Compound  Symmetry  Functional  Result
RbSn2Cl5  I4/mcm, no. 140  r²SCAN  density 3.51 g/cc; energy above the lowest-energy combination of other phases -11 meV atom⁻¹; E_coh per atom 3.18 eV per atom
Sr(OH)2  Cmc21, no. 36  r2SCAN+rVV10  density 3.44 g/cc; E_coh per atom 4.40 eV per atom
MnRh2Se4  C2/m  r2SCAN+rVV10  density 7.04 g/cc; energy above the lowest-energy combination of other phases 29 meV atom⁻¹; E_coh per atom 4.31 eV per atom
Ni2PdF6  P42/mnm, no. 136  r2SCAN+U  density 5.16 g/cc; energy above the lowest-energy combination of other phases 15 meV atom⁻¹
BaFeO2F  C2221, no. 20  GGA-PBE  density 4.82 g/cc; energy above the lowest-energy combination of other phases 47 meV atom⁻¹; E_coh per atom 5.25 eV per atom
K2AuBi  Cmcm, no. 63  r²SCAN  density 5.66 g/cc; energy above the lowest-energy combination of other phases -40 meV atom⁻¹; E_coh per atom 2.38 eV per atom
FeCo2Pt  P4/mmm, no. 123  r²SCAN  density 12.30 g/cc; energy above the lowest-energy combination of other phases 49 meV atom⁻¹; E_coh per atom 5.11 eV per atom; density of states at the Fermi level 0.72 per eV per atom
BaSrP4N8  Imm2, no. 44  r²SCAN  density 4.34 g/cc; E_coh per atom 5.02 eV per atom